First-principles data

1. Pd3Cu/Ir(111) at +2% strain: RPBE with the computational hydrogen electrode overpotential for ORR 0.965 V
2. Pt3Ru/Ir/Ru(0001) at +2% strain: RPBE with the computational hydrogen electrode overpotential for ORR 1.18 V, overpotential for the hydrogen evolution reaction 0.08 V
3. Pt/Pd/Pt(111) at +1.2% strain: RPBE with the computational hydrogen electrode overpotential for ORR 0.545 V
4. Pd$_3$Au-covered iridium (111) slab strained by −1%: RPBE with the computational hydrogen electrode overpotential for ORR 0.483 V, overpotential for the hydrogen evolution reaction 0.01 V
5. Pd overlayer on Ir(111) (−2% applied strain): RPBE with the computational hydrogen electrode overpotential for ORR 0.611 V
6. Rh3Ag/Rh(111) at +1.5% strain: RPBE with the computational hydrogen electrode overpotential for ORR 1.27 V
7. Cu$_3$Rh-covered rhodium (111) slab strained by −2%: RPBE with the computational hydrogen electrode overpotential for ORR 1.19 V, overpotential for the hydrogen evolution reaction 0.24 V
8. Rh on Ir on Pt(111): RPBE with the computational hydrogen electrode overpotential for ORR 1.35 V